Computed values

Ca2Ga4Se7S (space group Pm) by GGA-PBEsol => isotropic aggregate V_S 2.209 km/s, Θ_D (elastic) 253.0 K
V (space group Pm-3n) by GGA-PBEsol => isotropic aggregate V_S 2.348 km/s, Θ_D (elastic) 335.4 K [observed: V (Im-3m): transverse speed of sound = 2774 m/s (293 K); V (bcc, Im-3m): Debye temperature = 390 K (mean value)]
CoAl2 (space group P4/mmm) by SG4 => isotropic aggregate V_S 4.306 km/s, Θ_D (elastic) 582.9 K
Ba3Mg2CdO6 (space group C2) by MACE-MPA-0+D3(BJ) (machine-learned potential) => isotropic aggregate V_S 2.445 km/s, Θ_D (elastic) 311.2 K
MgZn3Se2STe (space group Pm) by PET-MAD-S 1.6 (machine-learned potential) => isotropic aggregate V_S 2.348 km/s, Θ_D (elastic) 270.1 K
ZnHg3SSe2Te (space group Pmm2) by GGA-PBEsol => isotropic aggregate V_S 1.490 km/s, Θ_D (elastic) 165.8 K
Si2GeP4 (space group Imma) by MACE-MPA-0 (machine-learned potential) => isotropic aggregate V_S 3.004 km/s, Θ_D (elastic) 384.1 K
HfTiPd6Zn4 (space group I4/mmm) by GGA-PBEsol => isotropic aggregate V_S 2.182 km/s, Θ_D (elastic) 300.0 K
Nb2VAl3 (space group C2/m) by HSE => isotropic aggregate V_S 3.424 km/s, Θ_D (elastic) 455.3 K
Sc6BCSn2 (space group Fm-3m) by LDA => isotropic aggregate V_S 4.185 km/s, Θ_D (elastic) 522.9 K
platinum silicide (space group C2/m) by GGA-PBEsol => isotropic aggregate V_S 1.534 km/s, Θ_D (elastic) 206.1 K
Ga2Al2P3Sb (space group P3m1) by HSE => isotropic aggregate V_S 3.496 km/s, Θ_D (elastic) 410.0 K